- OH-terminated α-cristobalite SiO2(101) with 4.9 single Si-OH groups per nm², band of the Si-O stretch of OH bonded to Hf and Si (one mode per cell) at the reacting site after the step O-H* + Hf(NEt2)4 → O-Hf(NEt2)3* + HNEt2, 1.6 nm² supercell: PBEsol (remark: the product may have lower forms) bond length averaged over the stretching bonds 1.657 Å